## Mo3ReS8 [Imm2], +1% biaxial strain in the (010) plane
PBEsol results
DOS within ~0.4 eV of EF: 0.251 states/eV per atom

## Ti4CN3 [Pmmm], under 6 GPa
PBE results
DOS within ~0.4 eV of EF: 0.349 states/eV per atom

## NbMo2ReS8 [P-6m2]
rVV10 results
DOS within ~0.4 eV of EF: 0.409 states/eV per atom
max. atomic spin moment ms: 0.000 μ_B

## ordered Ta0.5Nb0.5C [R-3m]
rVV10 results
DOS within ~0.4 eV of EF: 0.338 states/eV per atom